Computed values

Formula; Space group; System; Theory; Result
K2Na4Be2O5; P42/mnm; N on O's site, site 8j at 0.23 0.23 0.36; DD-RSH-CAM; "charge-state transition level (+1/0) referenced to the VBM 1.77 eV; charge-state transition level (+1/0) under the CBM 4.86 eV; charge-state transition level (0/-1) referenced to the VBM 5.26 eV; charge-state transition level (0/-1) under the CBM 1.36 eV"
ruthenium trioxide(0001) surface; P6322, #182; top layer a half layer of O, then Ru; r²SCAN; workfunction 6.5 eV